InAlO3 [Cc] (-1.5% uniaxial strain along [010]) was studied in DFT (PBE), where its average electron effective mass equals 0.39 m_e.

InAl$_4$N$_5$ [R$\bar{3}$m] (-0.75% equibiaxial strain in (0001)) was studied in mBJ (remark: doubtful), where its average electron effective mass equals 0.48 m_e.

SnGe$_2$SiO$_8$ [Immm] was studied in DFT (PBE), where its average electron effective mass equals 0.25 m_e.

Within DFT (r2SCAN), Y$_2$AlGaO$_6$ [R3] is found to have an average electron effective mass of 0.45 m_e.